Simulation summary

When Cd5ZnS5Te [P3m1] is calculated with DFT-PBEsol, the bulk modulus K is 58 GPa. When MnPtGe [P63/mmc] is calculated with DFT (LDA), the bulk modulus K is 165 GPa. When BaAg2Ge3 [P6/mmm] is calculated with DFT-PBEsol, the bulk modulus K is 67 GPa. We ran PET-OMAD-S (machine-learned potential) on Ga5P2AsSb2 [Imm2] and found that its bulk modulus K is 62 GPa. We ran MACE-MPA-0 (machine-learned potential) on TiVPd4 [C2/m] and found that its bulk modulus K is 159 GPa. We ran DFT-PBEsol on Ta2NbW5 [Cmmm] and found that its bulk modulus K is 277 GPa. We ran PET-OMAD-S (machine-learned potential) on Pb3HgSe4 [P1] and found that its bulk modulus K is 37 GPa. When Si2Ge3C [P3m1] is calculated with DFT-PBEsol, the bulk modulus K is 89 GPa. When Sc4HfCd5 [P4/mmm] is calculated with MACE-MPA-0 (machine-learned potential), the bulk modulus K is 71 GPa. We ran SevenNet-0 (machine-learned potential) on MgIrF6 [R-3] and found that its bulk modulus K is 24 GPa. When CaAuF5 [P-1] is calculated with DFT-PBEsol, the bulk modulus K is 18 GPa. We ran MACE-MPA-0 (machine-learned potential) on K4IrS4 [C2/m] (remark: not the ground state) and found that its bulk modulus K is 19 GPa.